Computed values

Within r2SCAN+rVV10, a surface W atom (bonded to 10 W, and to S of the adsorbate; level with the adsorbate-free surface's top heavy atom; one of 2 alike) beside reacted SF6 (split into FS (on W) and 5 × F (on W)) on pristine W(110) (coverage 0.88 per nm²) (remark: other products may be lower) is found to have a shortest W-W bond distance of 2.66 Å, an upper end of the W–W bond-length range of 3.18 Å and a W–S(ads) bond length of 2.40 Å.